Na₃VO₄·3H₂O in No. 146; DFT-r2SCAN; electron mass (in the ab plane): 9.6 m_e; electron mass (along c): 7.1 m_e
Y3Ag2Au in P4/mmm; DFT-r2SCAN; reflectance (450 nm): 30 %; reflectance (550 nm): 39 %; reflectance (633 nm): 53 %; reflectance (650 nm): 56 %
K₂PbBeBr₆ in No. 146; r2SCAN+rVV10; formation energy: -1.38 eV/atom
YAuSnTe₃ in No. 11; r2SCAN+SOC; valence spin splitting: 0.00 meV; valence spin splitting coefficient α: 0.00 eV Å; conduction spin splitting: 0.00 meV; conduction spin splitting coefficient α: 0.00 eV Å
Nb₂CoAs in No. 11; DFT-r2SCAN; formation energy: -0.45 eV/atom
Ba₃Cu₂O₄Cl₂ in No. 51; r2SCAN+U; mean Bader charge (Ba): 1.57 e; mean Bader charge (Cu): 0.98 e; mean Bader charge (O): -1.26 e; mean Bader charge (Cl): -0.81 e
Ir3Ga in Imm2; DFT-r2SCAN; electrons per atom (filled shells, Ir 5d): 7.9; band centre from the Fermi level (filled shells, Ir 5d): -3.67 eV; electrons per atom (filled shells, Ga 4s): 1.1; band centre from the Fermi level (filled shells, Ga 4s): -8.18 eV; electrons per atom (filled shells, Ga 4p): 2.3; band centre from the Fermi level (filled shells, Ga 4p): -5.31 eV
CuP3O8 in C2/m; r2SCAN shifted to the HSE06 gap; onset of direct absorption at 1 per μm: 4.73 eV; computed onset above band gap: 0.59 eV; onset of direct absorption at 10 per μm: 6.27 eV; direct absorption at 589 nm: 0.00 per μm; efficiency of an ideal solar cell 0.5 μm thick by direct absorption: 0.0 %
TlPbLaBr₆ in No. 163; r2SCAN+rVV10; quadrupole coupling size (La): 6.62 MHz; highest NQR line (La): 1.42 MHz; field gradient Vzz (Br): -10.2 ×10²¹ V/m²; field gradient's asymmetry (Br): 0.74; quadrupole coupling size (Br): 76.3 MHz; highest NQR line (Br): 41.5 MHz
Sr₂Cu₃O₂Se₂ in No. 139; DFT-r2SCAN; mean Bader basin volume (Sr): 16.8 Å³; mean Bader basin volume (Cu): 12.6 Å³; mean Bader basin volume (O): 12.7 Å³; mean Bader basin volume (Se): 26.6 Å³
Ba₂BiMgO₆ in No. 225; DFT-r2SCAN; permittivity at 633 nm (ε1): 2.8; permittivity at 633 nm (ε2): 0.14
La₃Mg₇In₂ in No. 166; DFT-r2SCAN; electrons per atom (filled shells, La 5d): 2.6; band centre from the Fermi level (filled shells, La 5d): -1.15 eV; electrons per atom (filled shells, La 4f): 0.1; band centre from the Fermi level (filled shells, La 4f): -0.78 eV; electrons per atom (filled shells, In 5s): 1.5; band centre from the Fermi level (filled shells, In 5s): -5.44 eV